Simulation summary

At the GGA-PBEsol level, MoZn4Cd2 (space group I4/mmm) (remark: doubtful: the average over energy may be far from the value at the Fermi level itself, and can even change the other way) shows a mean density of states in a window of roughly ±0.2 eV centred on EF of 0.703 states/eV per atom. According to LDA, IrPbTe4 (space group P2/m, #10) has a mean atomic volume of 27 Å³ per atom. At the GGA-PBEsol level, Cd7Cu (space group Fmmm) shows a mean atomic volume of 20 Å³ per atom. According to GGA-PBEsol, CdGe2 (space group R-3m, #166) (on the lattice of MgGe2) has a second-order elastic constant C13 of 65.16 GPa, a second-order elastic constant C33 of 115.6 GPa, a second-order elastic constant C44 of 18.56 GPa, a Hill-averaged Poisson ratio of 0.370, a speed of sound (longitudinal, polycrystalline) of 3.885 km s⁻¹ and a shear sound speed (polycrystalline) of 1.764 km s⁻¹. According to MS0, Hf5Te4 (space group I4/m) (-0.5% biaxial strain in the (001) plane) has a mean density of states in a window of roughly ±0.2 eV centred on EF of 0.529 states/eV per atom. According to r²SCAN, LaCoRhPt3 (space group Imma) (remark: not the ground state; doubtful: two programs disagree under PBEsol) has a magnetization M of 0.5 μ_B/atom. According to HSE, Ag3VF7 (space group Cm) has a magnetization M of 0.1 μ_B/atom. According to GGA-PBEsol, RbLi2BrCl2 (space group Immm) has a Debye temperature from elastic wave velocities of 228.6 K. At the TASK level, MgV2O5 (space group Cmcm) shows a largest on-site spin moment of 1.137 μ_B. At the EAM (force field) level, MgTaCo6 (space group P4/mmm, #123) shows a second-order elastic constant C44 of 87.95 GPa, a Hill-averaged Poisson ratio of 0.343, a speed of sound (longitudinal, polycrystalline) of 5.377 km s⁻¹, a shear sound speed (polycrystalline) of 2.627 km s⁻¹ and a Debye temperature from elastic wave velocities of 371.7 K. At the MACE-MPA-0 (machine-learned potential) level, Zr6MnAu (space group Pmmm, #47) shows a mean atomic volume of 21 Å³ per atom. At the GGA-PBEsol level, MnFe3PdPt5 (space group Pmm2, #25) (remark: not the ground state) shows a calculated band gap of 0.0 eV. According to r2SCAN-L, Sc2Hf2Pd9Pt3 (space group C2/m, #12) (remark: doubtful: it includes the strain energy of another functional's geometry) has a formation enthalpy of -0.9 eV atom⁻¹. According to rev-vdW-DF2, VW3S3Se5 (space group P3m1) has a formation enthalpy of -0.7 eV atom⁻¹. According to r²SCAN, beta-Ge3N4 (space group P63/m) (+1.2% shear strain between [1-100] and [11-20]) has a conduction-band effective mass of 0.25 m_0. According to GGA-PBEsol, Mn3NbZn8 (space group P3m1) (at 15 GPa) has a mean atomic volume of 12 Å³ per atom.